{"compound": "Zr3Al", "space_group": "Pm-3m", "method": "r2SCAN", "elongation of the equilibrium morphology": 1, "flatness of the Wulff construction": 1, "Wulff area ratio A_{hkl}/A_total for the dominant form [%]": 30.4, "weighted surface energy γ̄ (Wulff shape) [J/m2]": 1.86, "formation energy of a 5-nanometer particle [eV/atom]": -0.007, "Wulff shape sphericity Ψ": 0.97}
{"compound": "Cu₂CdSnTe₄", "space_group": "I4̄, #82", "method": "r2SCAN", "V/N [A^3/atom]": 30}
{"compound": "Y₂MgS₄", "space_group": "Pnma, #62", "measured": "density 3.62 g/cm³ (α, Yb3S4 type, low-temperature modification, direct density measurement)", "method": "r2SCAN", "crystal density [g/cm3]": 3.17, "energy relative to competing phases [meV atom⁻¹]": 23, "cohesive energy per atom [eV/atom]": 5.29}
{"compound": "luzonite-type InGa₃P₄", "method": "DD-r2SCANH with spin-orbit coupling", "difference between the lowest direct and fundamental band gaps (E_dir − Eg) in DD-r2SCANH [eV]": 0.00}
{"compound": "Pd13Al2", "space_group": "C2/m", "method": "PBEsol", "V/N [A^3/atom]": 14}
{"compound": "Li₃Cu₆Al", "space_group": "P2₁/m, #11", "method": "r2SCAN", "modulus of elasticity in shear [GPa]": 37, "elastic modulus (E) [GPa]": 95}
{"compound": "AuP(103)", "space_group": "Imma, #74", "method": "r2SCAN", "surface formation energy [J/m2]": 0.7}
{"compound": "FeRh₆In₃(100)", "space_group": "P2₁/m, #11", "method": "r2SCAN", "work function Φ [eV]": 4.3}
{"compound": "TiSi2O6", "space_group": "C2/c", "system": "Mn on Si's site", "method": "the study of a defect (r2SCAN, against HSE06's band edges)", "ΔEf of the defect at midgap under optimal growth conditions for its formation [eV]": 1.88, "E_form (lowest-energy defect site, midgap EF, growth conditions favouring the defect) [eV]": 1.88}
{"compound": "Al₂VO₅(011)", "space_group": "Cmcm, #63", "method": "r2SCAN+U+rVV10", "energy of adsorption Ead of H bound to an anion [eV]": -1.04}
{"compound": "spinel MgIn₂S₄", "method": "r2SCAN", "ΔEf [eV/atom]": -1.1}
{"compound": "TbNi₂Si₂(105)", "space_group": "I4/mmm, #139", "system": "nonmagnetic calculation", "method": "r2SCAN", "surface formation energy [J/m2]": 1.8}
{"compound": "Y₂OsC₂", "space_group": "Pnma, #62", "method": "r2SCAN+rVV10", "theoretical bandgap [eV]": 0.0}
{"compound": "YSn₂", "space_group": "Cmcm, #63", "method": "r2SCAN", "modulus of elasticity in shear [GPa]": 40, "elastic modulus (E) [GPa]": 100}
{"compound": "In₃Se₄", "space_group": "R3̄m, #166", "method": "r2SCAN+rVV10", "interlayer sliding barrier [meV/Å²]": 1.62, "interlayer sliding barrier (at the harder gap if there are two) [meV/Å²]": 1.62}
{"compound": "Mg9Ge5", "space_group": "P63/m", "method": "r2SCAN", "V/N [A^3/atom]": 20}